Calculated properties

crystal & space group & system & method & remark & result \\
\hline
SiC & F-43m & antiphase boundary on (110), after sliding sideways from the ideal structure, with 2×10²⁰ free holes per cm³ & PBEsol on r²SCAN geometries & not checked against measurements & fault energy per unit area 1938 mJ/m² \\
AlAs & F-43m & intrinsic stacking fault on (111), with 10×10²⁰ free holes per cm³ & LDA on r²SCAN geometries & not checked against measurements & fault energy per unit area 15.8 mJ/m² \\
GaAs & F-43m, cubic & antiphase boundary with (110) as its boundary plane, after lateral rigid-body translation from the ideal structure, 2% in-plane biaxial tensile strain & LDA on r²SCAN geometries & not checked against measurements & fault energy per unit area 402 mJ/m² \\
BN & F-43m, cubic & CTB on (111), twin related by rotation about the plane normal, not by reflection & DFT-r2SCAN & not checked against measurements & fault energy per unit area 93.8 mJ/m²; unrelaxed fault energy 101 mJ/m² \\
PdCu$_{3}$ & Pm-3m, cubic & (111) superlattice extrinsic stacking fault, two neighbouring planes each slipped by 1/3[-1-12] & RPBE on r²SCAN geometries & the same calculation in r2SCAN missed its lab check & fault energy per unit area 17.5 mJ/m² \\
Ru & Fm-3m, cubic & (111) intrinsic stacking fault & DFT-r2SCAN & - & fault energy per unit area -611 mJ/m²; unrelaxed fault energy -502 mJ/m² \\
C & Fd-3m & coherent twin boundary on (111), with 2×10²⁰ free electrons per cm³ & DFT-r2SCAN & not checked against measurements & fault energy per unit area 129 mJ/m² \\
InAs & F-43m & shifted antiphase boundary on (110), after sliding sideways from the ideal structure & DFT-r2SCAN & not checked against measurements & fault energy per unit area 507 mJ/m² \\
the intrinsic stacking fault on (111) in a random fcc Cu0.917Zn0.083 alloy & - & without segregation & PBEsol on r²SCAN geometries & the same calculation in r2SCAN missed its lab check & stacking fault energy 24.3 mJ/m² \\
Al & Fm-3m, cubic & (111) extrinsic stacking fault & LDA on r²SCAN geometries & not checked against measurements & fault energy per unit area 126 mJ/m² \\
ZnS & P6$_{3}$mc, hexagonal & T2 (I3) stacking fault on (0001) & HSE06 on r²SCAN geometries & not checked against measurements & fault energy per unit area -7.1 mJ/m² \\
Rh & Fm-3m & intrinsic stacking fault on (111), under 3% compressive strain along the plane's normal, counting the work against that constant stress & RPBE on r²SCAN geometries & not checked against measurements & fault energy per unit area 181 mJ/m² \\
GaN & F-43m, cubic & twinned slab bounded by two (111) twin boundaries three interplanar spacings apart, both boundaries taken together & HSE06 on r²SCAN geometries & not checked against measurements & fault energy per unit area -71.9 mJ/m² \\
AlRh & Pm-3m, cubic & antiphase boundary with (110) as its boundary plane, displacement vector 1/2[1-11], after lateral sliding from the ideal structure, 2% in-plane biaxial compressive strain & LDA on r²SCAN geometries & the same calculation in r2SCAN missed its lab check & fault energy per unit area 645 mJ/m² \\
Cu3Pt & Pm-3m & coherent twin boundary on (111) & LDA on r²SCAN geometries & not checked against measurements & fault energy per unit area 19.7 mJ/m² \\
CdTe & F-43m, cubic & antiphase boundary with (110) as its boundary plane, after in-plane rigid-body translation from the ideal structure, free electron concentration 2×10²⁰ cm⁻³ & LDA on r²SCAN geometries & not checked against measurements & fault energy per unit area 892 mJ/m² \\
BP & F-43m, cubic & (111) intrinsic stacking fault & HSE06 on r²SCAN geometries & - & fault energy per unit area 75.7 mJ/m² \\
ZnSe & F-43m, cubic & CTB on (111), rotation twin, hole density of 2×10²⁰ /cm³ in the valence band & DFT-r2SCAN & not checked against measurements & fault energy per unit area 9.3 mJ/m² \\
InN & P6$_{3}$mc, hexagonal & (0001) intrinsic stacking fault with ...ABABCBCB... stacking, ε$_{zz}$ = −3% (z ∥ plane normal), enthalpy at the corresponding fixed σ$_{zz}$ & HSE06 on r²SCAN geometries & not checked against measurements & fault energy per unit area 69.9 mJ/m² \\
AlTi & P4/mmm, tetragonal & CTB on (111), ε$_{zz}$ = −3% (z ∥ plane normal), enthalpy at the corresponding fixed σ$_{zz}$ & DFT-r2SCAN & not checked against measurements; a lower, probably false magnetic state was set aside & fault energy per unit area 74.1 mJ/m² \\
ZnTe & F-43m, cubic & antiphase boundary with (110) as its boundary plane, after shear displacement parallel to the boundary plane, starting from the ideal structure & DFT-r2SCAN & not checked against measurements & fault energy per unit area 1190 mJ/m² \\
Ir & Fm-3m, cubic & CTB on (111), 2% in-plane biaxial compression & RPBE on r²SCAN geometries & not checked against measurements & fault energy per unit area 174 mJ/m² \\
Nb & Im-3m, cubic & CTB on (112), offset in-plane from the ideal structure, fixed normal stress giving 3% compressive strain along the normal, incl. work against it & DFT-r2SCAN & not checked against measurements & fault energy per unit area 253 mJ/m² \\
GaNi$_{3}$ & Pm-3m, cubic & (111) superlattice extrinsic stacking fault, two neighbouring planes each slipped by 1/3[-1-12] & DFT-r2SCAN & this method missed its lab check & fault energy per unit area 121 mJ/m² \\
AlSb & F-43m, cubic & four-layer hexagonal inclusion on (111), both boundaries taken together & HSE06 on r²SCAN geometries & not checked against measurements & fault energy per unit area 57.0 mJ/m² \\
(111) intrinsic SF in a zincblende Ga$_{0.25}$Al$_{0.75}$P mixed crystal with randomly distributed alloy atoms & - & no segregation & DFT-r2SCAN & this method missed its lab check & stacking fault energy 28.1 mJ/m² \\
hcp Ru$_{0.833}$Ta$_{0.167}$ random alloy with an I2 stacking fault on (0001) & - & no segregation & DFT-r2SCAN & this method missed its lab check & stacking fault energy 358 mJ/m² \\
Ge & P6$_{3}$/mmc, hexagonal & (0001) intrinsic stacking fault with ...ABABCBCB... stacking & DFT-r2SCAN & not checked against measurements & fault energy per unit area -44.3 mJ/m²; unrelaxed fault energy -42.3 mJ/m² \\
(111) intrinsic SF in a zincblende GaAs$_{0.5}$Sb$_{0.5}$ mixed crystal with randomly distributed alloy atoms & - & no segregation & PBEsol on r²SCAN geometries & the same calculation in r2SCAN missed its lab check & stacking fault energy 43.4 mJ/m² \\
CdS & P63mc & I3 (T2) stacking fault on (0001) & PBEsol on r²SCAN geometries & not checked against measurements & fault energy per unit area 7.3 mJ/m² \\
GaP & F-43m & intrinsic stacking fault on (111), with 10×10²⁰ free holes per cm³ & DFT-r2SCAN & not checked against measurements & fault energy per unit area 43.8 mJ/m² \\
Zr & P6$_{3}$/mmc, hexagonal & (0001) intrinsic stacking fault with ...ABABCBCB... stacking, ε$_{zz}$ = +3% (z ∥ plane normal), enthalpy at the corresponding fixed σ$_{zz}$ & DFT-r2SCAN & not checked against measurements & fault energy per unit area 159 mJ/m² \\